1. pair of neutral In and Ba atoms in vacuum, lowest electronic state found, relative to the separate atoms: scalar-relativistic r²SCAN (remark: not checked against measurements) interaction potential at an internuclear distance of 1.4 Å 63.10 eV, interaction potential at an internuclear distance of 1.5 Å 44.37 eV, interaction potential at an internuclear distance of 1.6 Å 31.30 eV, interaction potential at an internuclear distance of 1.8 Å 15.51 eV, interaction potential at an internuclear distance of 2 Å 7.497 eV, interaction potential at an internuclear distance of 2.2 Å 3.385 eV
2. pair of neutral Y and Hg atoms in vacuum, lowest electronic state found, relative to the separate atoms: scalar-relativistic PBE0 (remark: not checked against measurements) interaction potential at an internuclear distance of 0.35 Å 10533.5 eV, interaction potential at an internuclear distance of 0.4 Å 7259.4 eV, interaction potential at an internuclear distance of 0.45 Å 5089.8 eV, interaction potential at an internuclear distance of 0.5 Å 3620.1 eV, interaction potential at an internuclear distance of 0.6 Å 1971.3 eV, interaction potential at an internuclear distance of 0.7 Å 1154.6 eV
3. an isolated pair of neutral Te and Os atoms, lowest electronic state found, relative to the separate atoms: scalar-relativistic MP2 (remark: not checked against measurements; lacks spin-orbit coupling, which matters here) interaction potential at an internuclear distance of 1.2 Å 128.7 eV, interaction potential at an internuclear distance of 1.3 Å 83.05 eV, interaction potential at an internuclear distance of 1.4 Å 52.05 eV, interaction potential at an internuclear distance of 1.5 Å 31.66 eV, interaction potential at an internuclear distance of 1.6 Å 18.38 eV, interaction potential at an internuclear distance of 1.8 Å 4.336 eV
4. pair of neutral Ge and Hf atoms in vacuum, lowest electronic state found, relative to the separate atoms: scalar-relativistic Hartree-Fock (remark: not checked against measurements; lacks spin-orbit coupling, which matters here) interaction potential at an internuclear distance of 1.6 Å 14.21 eV, interaction potential at an internuclear distance of 1.8 Å 5.816 eV, interaction potential at an internuclear distance of 2 Å 2.028 eV, interaction potential at an internuclear distance of 2.2 Å -0.047 eV
5. pair of neutral Si and La atoms in vacuum, lowest electronic state found, relative to the separate atoms: scalar-relativistic ωB97M-V (remark: not checked against measurements) interaction potential at an internuclear distance of 0.6 Å 823.8 eV, interaction potential at an internuclear distance of 0.7 Å 495.2 eV, interaction potential at an internuclear distance of 0.8 Å 312.3 eV, interaction potential at an internuclear distance of 0.9 Å 209.5 eV, interaction potential at an internuclear distance of 1 Å 146.9 eV, interaction potential at an internuclear distance of 1.1 Å 102.4 eV
6. pair of neutral Cd and W atoms in vacuum, lowest electronic state found, relative to the separate atoms: scalar-relativistic Hartree-Fock (remark: not checked against measurements; lacks spin-orbit coupling, which matters here) interaction potential at an internuclear distance of 1.1 Å 171.6 eV, interaction potential at an internuclear distance of 1.2 Å 113.3 eV, interaction potential at an internuclear distance of 1.3 Å 76.58 eV, interaction potential at an internuclear distance of 1.4 Å 52.63 eV, interaction potential at an internuclear distance of 1.5 Å 36.43 eV, interaction potential at an internuclear distance of 1.6 Å 25.62 eV
7. pair of neutral Br and Ag atoms in vacuum, lowest electronic state found, relative to the separate atoms: scalar-relativistic PBE0 (remark: not checked against measurements) interaction potential at an internuclear distance of 0.3 Å 9959.4 eV, interaction potential at an internuclear distance of 0.35 Å 6714.3 eV, interaction potential at an internuclear distance of 0.4 Å 4758.3 eV, interaction potential at an internuclear distance of 0.45 Å 3366.1 eV, interaction potential at an internuclear distance of 0.5 Å 2405.0 eV, interaction potential at an internuclear distance of 0.6 Å 1333.4 eV
8. pair of neutral Ca and Ru atoms in vacuum, lowest electronic state found, relative to the separate atoms: scalar-relativistic MP2 (remark: not checked against measurements) interaction potential at an internuclear distance of 0.7 Å 524.2 eV, interaction potential at an internuclear distance of 0.8 Å 303.2 eV, interaction potential at an internuclear distance of 0.9 Å 177.6 eV, interaction potential at an internuclear distance of 1 Å 106.6 eV, interaction potential at an internuclear distance of 1.1 Å 64.91 eV, interaction potential at an internuclear distance of 1.2 Å 39.09 eV
9. pair of neutral Al and Cs atoms in vacuum, lowest electronic state found, relative to the separate atoms: scalar-relativistic MP2 (remark: not checked against measurements) interaction potential at an internuclear distance of 2.2 Å 2.599 eV, interaction potential at an internuclear distance of 2.4 Å 1.222 eV, interaction potential at an internuclear distance of 2.6 Å 0.433 eV, interaction potential at an internuclear distance of 2.8 Å -0.002 eV
10. pair of neutral K and Au atoms in vacuum, lowest electronic state found, relative to the separate atoms: scalar-relativistic ωB97M-V (remark: not checked against measurements) interaction potential at an internuclear distance of 0.3 Å 8622.6 eV, interaction potential at an internuclear distance of 0.35 Å 5799.7 eV, interaction potential at an internuclear distance of 0.4 Å 4009.8 eV, interaction potential at an internuclear distance of 0.45 Å 2836.5 eV, interaction potential at an internuclear distance of 0.5 Å 2058.3 eV, interaction potential at an internuclear distance of 0.6 Å 1158.0 eV
11. pair of neutral O and Ge atoms in vacuum, lowest electronic state found, relative to the separate atoms: scalar-relativistic PBE0 (remark: not checked against measurements) interaction potential at an internuclear distance of 0.15 Å 8664.6 eV, interaction potential at an internuclear distance of 0.2 Å 4934.3 eV, interaction potential at an internuclear distance of 0.25 Å 3122.1 eV, interaction potential at an internuclear distance of 0.3 Å 2112.9 eV, interaction potential at an internuclear distance of 0.35 Å 1430.8 eV, interaction potential at an internuclear distance of 0.4 Å 988.1 eV
12. pair of neutral Ar and Cd atoms in vacuum, lowest electronic state found, relative to the separate atoms: scalar-relativistic r²SCAN (remark: not checked against measurements; the basis may hold a barely bound electron too tightly) interaction potential at an internuclear distance of 0.45 Å 2095.6 eV
13. Zn + Zn system (two neutral atoms in free space), lowest electronic state found, relative to the separate atoms: scalar-relativistic CCSD(T) (remark: not checked against measurements) interaction potential at an internuclear distance of 1.4 Å 17.12 eV, interaction potential at an internuclear distance of 1.5 Å 11.45 eV, interaction potential at an internuclear distance of 1.6 Å 7.747 eV, interaction potential at an internuclear distance of 1.8 Å 3.644 eV, interaction potential at an internuclear distance of 2 Å 1.761 eV, interaction potential at an internuclear distance of 2.2 Å 0.869 eV
14. pair of neutral Nb and Os atoms in vacuum, lowest electronic state found, relative to the separate atoms: scalar-relativistic LDA (remark: not checked against measurements; lacks spin-orbit coupling, which matters here) interaction potential at an internuclear distance of 1.1 Å 128.4 eV, interaction potential at an internuclear distance of 1.2 Å 73.99 eV, interaction potential at an internuclear distance of 1.3 Å 40.47 eV, interaction potential at an internuclear distance of 1.4 Å 19.82 eV, interaction potential at an internuclear distance of 1.5 Å 7.236 eV, interaction potential at an internuclear distance of 1.6 Å -0.254 eV
15. an isolated pair of neutral V and Se atoms, lowest electronic state found, relative to the separate atoms: scalar-relativistic ωB97M-V (remark: not checked against measurements) interaction potential at an internuclear distance of 0.25 Å 8355.9 eV, interaction potential at an internuclear distance of 0.3 Å 5446.5 eV, interaction potential at an internuclear distance of 0.35 Å 3764.8 eV, interaction potential at an internuclear distance of 0.4 Å 2612.0 eV, interaction potential at an internuclear distance of 0.45 Å 1817.5 eV, interaction potential at an internuclear distance of 0.5 Å 1302.1 eV
16. pair of neutral Ti and Au atoms in vacuum, lowest electronic state found, relative to the separate atoms: scalar-relativistic LDA (remark: not checked against measurements) interaction potential at an internuclear distance of 2.2 Å -3.477 eV
17. pair of neutral Mg and Tc atoms in vacuum, lowest electronic state found, relative to the separate atoms: scalar-relativistic LDA (remark: not checked against measurements) interaction potential at an internuclear distance of 0.5 Å 1009.7 eV, interaction potential at an internuclear distance of 0.6 Å 559.9 eV, interaction potential at an internuclear distance of 0.7 Å 336.8 eV, interaction potential at an internuclear distance of 0.8 Å 214.4 eV, interaction potential at an internuclear distance of 0.9 Å 140.0 eV, interaction potential at an internuclear distance of 1 Å 91.38 eV
18. pair of neutral Na and Co atoms in vacuum, lowest electronic state found, relative to the separate atoms: scalar-relativistic PBE0 (remark: not checked against measurements) interaction potential at an internuclear distance of 1.6 Å 3.236 eV, interaction potential at an internuclear distance of 1.8 Å 1.095 eV, interaction potential at an internuclear distance of 2 Å -0.017 eV, interaction potential at an internuclear distance of 2.2 Å -0.602 eV
19. pair of neutral Ge and As atoms in vacuum, lowest electronic state found, relative to the separate atoms: scalar-relativistic PBE0 (remark: not checked against measurements) interaction potential at an internuclear distance of 1.2 Å 42.94 eV, interaction potential at an internuclear distance of 1.3 Å 26.71 eV, interaction potential at an internuclear distance of 1.4 Å 15.98 eV, interaction potential at an internuclear distance of 1.5 Å 8.838 eV, interaction potential at an internuclear distance of 1.6 Å 4.115 eV, interaction potential at an internuclear distance of 1.8 Å -0.847 eV
20. pair of neutral Ar and W atoms in vacuum, lowest electronic state found, relative to the separate atoms: scalar-relativistic r²SCAN (remark: not checked against measurements) interaction potential at an internuclear distance of 0.3 Å 7718.1 eV, interaction potential at an internuclear distance of 0.35 Å 5158.0 eV, interaction potential at an internuclear distance of 0.4 Å 3560.8 eV, interaction potential at an internuclear distance of 0.45 Å 2502.0 eV, interaction potential at an internuclear distance of 0.5 Å 1794.2 eV, interaction potential at an internuclear distance of 0.6 Å 990.0 eV
21. pair of neutral Ni and Pd atoms in vacuum, lowest electronic state found, relative to the separate atoms: scalar-relativistic PBE0 (remark: not checked against measurements) interaction potential at an internuclear distance of 0.3 Å 8170.0 eV, interaction potential at an internuclear distance of 0.35 Å 5487.7 eV, interaction potential at an internuclear distance of 0.4 Å 3804.1 eV, interaction potential at an internuclear distance of 0.45 Å 2727.6 eV, interaction potential at an internuclear distance of 0.5 Å 1999.5 eV, interaction potential at an internuclear distance of 0.6 Å 1043.8 eV
22. pair of neutral Rh and Bi atoms in vacuum, lowest electronic state found, relative to the separate atoms: scalar-relativistic r²SCAN (remark: not checked against measurements; lacks spin-orbit coupling, which matters here) interaction potential at an internuclear distance of 2 Å 0.742 eV, interaction potential at an internuclear distance of 2.2 Å -1.326 eV, interaction potential at an internuclear distance of 2.4 Å -1.933 eV
23. an isolated pair of neutral He and Si atoms, lowest electronic state found, relative to the separate atoms: scalar-relativistic ωB97M-V (remark: not checked against measurements) interaction potential at an internuclear distance of 0.6 Å 66.53 eV, interaction potential at an internuclear distance of 0.7 Å 39.56 eV, interaction potential at an internuclear distance of 0.8 Å 23.72 eV, interaction potential at an internuclear distance of 0.9 Å 14.40 eV, interaction potential at an internuclear distance of 1 Å 8.889 eV, interaction potential at an internuclear distance of 1.1 Å 5.614 eV
24. an isolated pair of neutral Se and Tl atoms, lowest electronic state found, relative to the separate atoms: scalar-relativistic PBE0 (remark: not checked against measurements; lacks spin-orbit coupling, which matters here) interaction potential at an internuclear distance of 1.8 Å 4.174 eV, interaction potential at an internuclear distance of 2 Å -0.338 eV, interaction potential at an internuclear distance of 2.2 Å -2.105 eV